First-principles data

Formula; Space group; System; Theory; Remark; Result
an extra Y atom in fluorosilicate glass (SiOF) with 7% F; -; charge +1, mean over cells; r²SCAN; the glass is a bond-switching model; "Y Bader charge, initial configuration of migration 2.26 e; initial-state total magnetic moment for migration 0.0 Bohr magnetons; distance between Y and the closest neighboring atom in the initial configuration for migration 1.99 Å; E_strain of the glass (initial state of migration) 9.31 eV"
clean m-ZrO₂(1̄11); -; reaction Zr* + 4 iPrOH(g) → Zr vacancy holding 4 H + Zr(OiPr)4(g) at a top Zr atom (originally bonded to 6 O), 1.33 nm² cell; ωB97M-V//r2SCAN+rVV10; "r2SCAN+rVV10 missed its lab check on which materials etch; the last uptake includes an O atom's return to its site"; net reaction energy per atom removed -0.57 eV
ZrCl₄ adsorbate on GaN(0001) with H atop three out of four surface Ga atoms; -; coverage 0.95 per nm², intact; r2SCAN+rVV10; "not checked against measurements; the slab has an unscreened polarization field; a bond of the surface opens"; adsorption energy (negative if bound) -2.18 eV
niobium disilicide; P6₂22; vacancy-assisted Cd migration, on Si's site, paired with a vacancy of Si; RPBE on r2SCAN geometries; the same calculation in r2SCAN missed its lab check; diffusion activation energy at constant vacancy concentration 0.67 eV
amorphous InGaO_x (In/Ga = 2/1); -; "O atom (of a hydroxyl; neighbours In at 2.13 Å (which has 6 O), In at 2.16 Å (6 O); H at 0.985 Å; 0.98 Å from the defect) at interstitial H (charge +1; as a hydroxyl; nearest metals In at 2.5 Å, In at 2.6 Å, In at 2.7 Å, In at 2.7 Å and Ga at 3.2 Å)"; r2SCAN ΔSCF; "a learned potential made the glass; without the cell's charged background, about 0.2 eV higher per unit of positive charge"; O 1s chemical shift in binding energy, referenced to the average of all O sites in the defect-free film 1.07 eV
alpha-AlF₃ (011̄2), 5-fold coordinated site; -; ligand transfer F* + Al(C2H5)3 → C2H5* + AlF(C2H5)2, which hands C2H5 to a top Al atom (originally bonded to 5 F), 1.92 nm² cell; rev-vdW-DF2//r2SCAN+rVV10; not checked against measurements; "adsorption energy before reaction (negative if bound) -1.91 eV; reaction energy with products still adsorbed, relative to the separated reactants -1.11 eV; net reaction energy including product desorption, relative to the separated reactants, for the lowest-energy surface form found 0.34 eV"
bixbyite-phase In₂O₃(111) after hydroxylation, with 3.4 OH/nm² in bridging positions; -; "C atom (in C4H12NSi; bonded to 3 H and C; one of 2 alike) of the adsorbed product of the step O-H* + SiH2(NEt2)2 → O-SiH2(NEt2)* + HNEt2, coverage 0.56 per nm²"; HSE06 ΔSCF on r2SCAN+rVV10 geometries; "its lab check passed, but had no case like this; the product may have lower forms"; C 1s BE (vs. E_vac of the adsorbate-free surface, one-point calibration to experiment) 289.08 eV
amorphous In-Zn oxide (In:Zn = 1:2); -; "O atom (bonded to 1 In and 3 Zn; 3.14 Å from the defect) at an O vacancy (charge 0; the missing O was bonded to 3 Zn; nearest metals Zn at 1.5 Å, Zn at 1.7 Å, Zn at 1.7 Å, Zn at 2.9 Å and Zn at 3.2 Å)"; r²SCAN; "not checked against measurements; a learned potential made the glass; with the core hole its sign may differ"; "initial-state ΔBE(O 1s) vs. the O mean in the defect-free film 0.20 eV; O 1s binding energy shift without final-state effects, relative to the same atom in the absence of the defect 0.01 eV"